First-principles data

Q: What does PBEsol give for V4MoC4 [I4/m]?
A: The C33 is 625.2 GPa, the C44 is 148.8 GPa, the VRH Poisson's ratio is 0.226, the polycrystalline longitudinal elastic wave velocity vl is 8.915 km/s, the shear sound speed (polycrystalline) is 5.306 km/s and the Debye temperature from elastic constants is 817.3 K.

Task: estimate the BEEF-vdW result for V2Ni3 [I4/mmm].
Answer: C33 283.9 GPa, C44 116.6 GPa, VRH Poisson's ratio 0.337, polycrystalline longitudinal elastic wave velocity vl 6.089 km/s, shear sound speed (polycrystalline) 3.017 km/s and Debye temperature from elastic constants 443.1 K

Q: What does PBEsol give for SrFeIrP2 [I-4m2]?
A: The C33 is 103.5 GPa, the C44 is 34.85 GPa, the VRH Poisson's ratio is 0.269, the polycrystalline longitudinal elastic wave velocity vl is 4.748 km/s, the shear sound speed (polycrystalline) is 2.668 km/s and the Debye temperature from elastic constants is 342.7 K.

Q: What does PBEsol give for W3Mo3Al2C4 [P3m1]?
A: The C33 is 388.4 GPa, the C44 is 120.7 GPa, the VRH Poisson's ratio is 0.305, the polycrystalline longitudinal elastic wave velocity vl is 6.020 km/s, the shear sound speed (polycrystalline) is 3.187 km/s and the Debye temperature from elastic constants is 460.3 K.

Task: estimate the PBEsol result for KAlSbH [R3m].
Answer: C33 42.30 GPa, C44 10.62 GPa, VRH Poisson's ratio 0.255, polycrystalline longitudinal elastic wave velocity vl 3.997 km/s, shear sound speed (polycrystalline) 2.291 km/s and Debye temperature from elastic constants 257.5 K

Q: What does PBEsol give for Ba2Pb2P2O [I4/mmm]?
A: The C33 is 95.36 GPa, the C44 is 18.93 GPa, the VRH Poisson's ratio is 0.272, the polycrystalline longitudinal elastic wave velocity vl is 3.615 km/s, the shear sound speed (polycrystalline) is 2.022 km/s and the Debye temperature from elastic constants is 223.0 K.

Task: estimate the PBEsol result for Ag5Sn [R32].
Answer: C33 167.8 GPa, C44 30.92 GPa, VRH Poisson's ratio 0.377, polycrystalline longitudinal elastic wave velocity vl 3.757 km/s, shear sound speed (polycrystalline) 1.670 km/s and Debye temperature from elastic constants 215.7 K

Q: What does PBEsol give for La4Ag2O [I4/mmm]?
A: The C33 is 99.09 GPa, the C44 is 12.09 GPa, the VRH Poisson's ratio is 0.363, the polycrystalline longitudinal elastic wave velocity vl is 3.591 km/s, the shear sound speed (polycrystalline) is 1.665 km/s and the Debye temperature from elastic constants is 187.5 K.

Task: estimate the BEEF-vdW result for HfTi2InB [P4/mmm].
Answer: C33 303.8 GPa, C44 69.81 GPa, VRH Poisson's ratio 0.208, polycrystalline longitudinal elastic wave velocity vl 5.666 km/s, shear sound speed (polycrystalline) 3.442 km/s and Debye temperature from elastic constants 436.7 K

Task: estimate the PBEsol result for RuCu [P4mm].
Answer: C33 251.0 GPa, C44 142.4 GPa, intraband plasma frequency ωp (isotropic average) 5.442 eV, basal-plane Drude plasma energy ħω_p 6.298 eV, ħω_p,c 3.087 eV and ⟨ρλ⟩ (orientational average) 6.839 10⁻¹⁶ Ω m²

Task: estimate the PBEsol result for LaCoH6 [R-3m].
Answer: C33 120.5 GPa, C44 45.90 GPa, VRH Poisson's ratio 0.229, polycrystalline longitudinal elastic wave velocity vl 5.249 km/s, shear sound speed (polycrystalline) 3.114 km/s and Debye temperature from elastic constants 513.3 K

Q: What does HSE06 give for SrMgScPt2 [I-4m2]?
A: The C33 is 133.7 GPa, the C44 is 24.88 GPa, the VRH Poisson's ratio is 0.338, the polycrystalline longitudinal elastic wave velocity vl is 3.807 km/s, the shear sound speed (polycrystalline) is 1.885 km/s and the Debye temperature from elastic constants is 223.0 K.

Task: estimate the PBEsol result for Li2ZnSiTe4 [I-42m].
Answer: C33 41.73 GPa, C44 9.27 GPa, VRH Poisson's ratio 0.338, polycrystalline longitudinal elastic wave velocity vl 3.225 km/s, shear sound speed (polycrystalline) 1.595 km/s and Debye temperature from elastic constants 175.1 K

Task: estimate the PBEsol result for SrMg2H6 [P-31m].
Answer: C33 54.34 GPa, C44 24.43 GPa, VRH Poisson's ratio 0.270, polycrystalline longitudinal elastic wave velocity vl 5.680 km/s, shear sound speed (polycrystalline) 3.188 km/s and Debye temperature from elastic constants 451.6 K

Q: What does PBEsol give for CdZnSi2P4 [I-4]?
A: The C33 is 125.2 GPa, the C44 is 61.71 GPa, the VRH Poisson's ratio is 0.272, the polycrystalline longitudinal elastic wave velocity vl is 6.317 km/s, the shear sound speed (polycrystalline) is 3.537 km/s and the Debye temperature from elastic constants is 433.3 K.

Task: estimate the LDA result for Ba2In2O5 [P4/mmm].
Answer: C33 137.7 GPa, C44 38.74 GPa and VRH Poisson's ratio 0.366

Task: estimate the PBEsol result for CuGaSe2 [P63/mmc].
Answer: C33 234.9 GPa, C44 1.30 GPa and VRH Poisson's ratio 0.405

Task: estimate the PBEsol result for CdZn4Se2Te3 [R3m].
Answer: C33 98.44 GPa, C44 18.86 GPa, VRH Poisson's ratio 0.313, polycrystalline longitudinal elastic wave velocity vl 3.779 km/s, shear sound speed (polycrystalline) 1.970 km/s and Debye temperature from elastic constants 219.4 K

Q: What does PBEsol0 give for Pb5CdSe3Te3 [P3m1]?
A: The C33 is 75.89 GPa, the C44 is 31.32 GPa, the VRH Poisson's ratio is 0.324, the polycrystalline longitudinal elastic wave velocity vl is 3.151 km/s, the shear sound speed (polycrystalline) is 1.607 km/s and the Debye temperature from elastic constants is 173.4 K.

Q: What does PBEsol give for ZrV2Ru3 [P4/mmm]?
A: The C33 is 319.5 GPa, the C44 is 66.75 GPa, the intraband plasma frequency ωp (isotropic average) is 4.279 eV, the basal-plane Drude plasma energy ħω_p is 4.661 eV, the ħω_p,c is 3.388 eV and the ⟨ρλ⟩ (orientational average) is 9.775 10⁻¹⁶ Ω m².

Task: estimate the LDA result for Zr2Ge [I4/mcm].
Answer: C33 249.6 GPa, C44 114.7 GPa, VRH Poisson's ratio 0.222, polycrystalline longitudinal elastic wave velocity vl 5.880 km/s, shear sound speed (polycrystalline) 3.517 km/s and Debye temperature from elastic constants 434.8 K

Task: estimate the PBEsol result for Zr4Al [I4/m].
Answer: C33 123.4 GPa, C44 58.63 GPa, intraband plasma frequency ωp (isotropic average) 3.723 eV, basal-plane Drude plasma energy ħω_p 3.529 eV, ħω_p,c 4.083 eV and ⟨ρλ⟩ (orientational average) 11.35 10⁻¹⁶ Ω m²

Q: What does PBEsol give for Ti2GaSb3 [P-4m2]?
A: The C33 is 206.5 GPa, the C44 is 72.67 GPa, the intraband plasma frequency ωp (isotropic average) is 3.492 eV, the basal-plane Drude plasma energy ħω_p is 4.101 eV, the ħω_p,c is 1.714 eV and the ⟨ρλ⟩ (orientational average) is 20.27 10⁻¹⁶ Ω m².

Q: What does r2SCAN give for LaIr2Ga2 [I4/mmm]?
A: The C33 is 183.1 GPa, the C44 is 57.49 GPa, the VRH Poisson's ratio is 0.298, the polycrystalline longitudinal elastic wave velocity vl is 4.205 km/s, the shear sound speed (polycrystalline) is 2.257 km/s and the Debye temperature from elastic constants is 282.0 K.

Task: estimate the HISS result for BiFeB2O6 [R-3] (remark: not the ground state).
Answer: C33 191.1 GPa, C44 68.71 GPa, highest spin moment of any atom 4.294 μB, VRH Poisson's ratio 0.314, polycrystalline longitudinal elastic wave velocity vl 6.742 km/s and shear sound speed (polycrystalline) 3.510 km/s

Q: What does PBEsol give for LaAgBi2 [P4/nmm]?
A: The C33 is 70.70 GPa, the C44 is 34.30 GPa, the VRH Poisson's ratio is 0.303, the polycrystalline longitudinal elastic wave velocity vl is 3.166 km/s, the shear sound speed (polycrystalline) is 1.684 km/s and the Debye temperature from elastic constants is 186.3 K.

Q: What does PBEsol give for NiNbP2 [P63/mmc]?
A: The C33 is 386.0 GPa, the C44 is 148.0 GPa, the VRH Poisson's ratio is 0.265, the polycrystalline longitudinal elastic wave velocity vl is 7.304 km/s, the shear sound speed (polycrystalline) is 4.131 km/s and the Debye temperature from elastic constants is 571.5 K.

Task: estimate the PBEsol result for Y2CdCu3 [P4mm].
Answer: C33 107.7 GPa, C44 34.54 GPa, intraband plasma frequency ωp (isotropic average) 3.669 eV, basal-plane Drude plasma energy ħω_p 4.118 eV, ħω_p,c 2.544 eV and ⟨ρλ⟩ (orientational average) 23.88 10⁻¹⁶ Ω m²

Q: What does PBEsol give for Pt4Pd3In [I4/mmm]?
A: The C33 is 281.4 GPa, the C44 is 76.69 GPa, the VRH Poisson's ratio is 0.378, the polycrystalline longitudinal elastic wave velocity vl is 4.321 km/s, the shear sound speed (polycrystalline) is 1.913 km/s and the Debye temperature from elastic constants is 259.1 K.

Q: What does HSE06 give for Sn2PbSi [P3m1]?
A: The C33 is 101.0 GPa, the C44 is 22.64 GPa, the VRH Poisson's ratio is 0.260, the polycrystalline longitudinal elastic wave velocity vl is 3.648 km/s, the shear sound speed (polycrystalline) is 2.078 km/s and the Debye temperature from elastic constants is 215.9 K.

Q: What does PBEsol give for TaW2Mo3 [P4/mmm]?
A: The C33 is 503.5 GPa, the C44 is 113.5 GPa, the intraband plasma frequency ωp (isotropic average) is 7.291 eV, the basal-plane Drude plasma energy ħω_p is 7.375 eV, the ħω_p,c is 7.120 eV and the ⟨ρλ⟩ (orientational average) is 7.924 10⁻¹⁶ Ω m².

Q: What does PBEsol give for HfCoP [P-62m]?
A: The C33 is 360.9 GPa, the C44 is 125.4 GPa, the VRH Poisson's ratio is 0.293, the polycrystalline longitudinal elastic wave velocity vl is 5.661 km/s, the shear sound speed (polycrystalline) is 3.065 km/s and the Debye temperature from elastic constants is 429.9 K.